Simulation summary

magnesium monoxide in #156, lattice fixed to that of ZnO
functional: r2SCAN
lowest optical phonon at the zone centre (negative if imaginary): 96.60 cm⁻¹